Calculated properties

BaCd3Te4 (Cmmm)
functional: r2SCAN
formation energy: -0.75 eV/atom

Ti4WZn3 (P4/mmm, No. 123)
functional: PET-OMat-S (machine-learned potential)
formation energy: -0.17 eV/atom

Ta4VN5 (P-6m2, No. 187)
functional: LDA
formation energy: -1.54 eV/atom

RuPt2Zn (I-4m2)
functional: r2SCAN
formation energy: -0.13 eV/atom

Pb3Ge2HgTe6 (C2/m, No. 12)
functional: r2SCAN
formation energy: -0.23 eV/atom

WTi2VC4 (Pmm2, No. 25)
functional: LAK
remark: doubtful: it includes the strain energy of another functional's geometry
formation energy: -0.10 eV/atom

V3CoIr2 (C2/m, No. 12)
functional: RPA@r2SCAN
formation energy: -0.40 eV/atom

ZnNbPt2 (P4/mmm, No. 123)
functional: PBEsol
formation energy: -0.67 eV/atom

Cs2InCl5 (I4mm)
functional: RPA@r2SCAN
formation energy: -1.86 eV/atom

HfNbVN3 (Cm)
functional: LDA
remark: doubtful: it includes the strain energy of another functional's geometry
formation energy: -1.54 eV/atom

TiPd2Zn3 (P4mm, No. 99)
functional: rVV10
remark: doubtful: it includes the strain energy of another functional's geometry
formation energy: -0.36 eV/atom

La3YRh4 (Cm, No. 8)
functional: PBEsol
formation energy: -0.68 eV/atom

La2LuNi2 (Cmmm, No. 65)
functional: BEEF-vdW
formation energy: -0.29 eV/atom

ScYS3 (R3c, No. 161)
functional: PBEsol
formation energy: -2.03 eV/atom

PbZn4Se5 (Imm2, No. 44)
functional: PET-OMat-S+D3(BJ) (machine-learned potential)
formation energy: -0.55 eV/atom

Y2Mn4SnSi3 (Amm2, No. 38)
functional: r2SCAN
formation energy: -0.50 eV/atom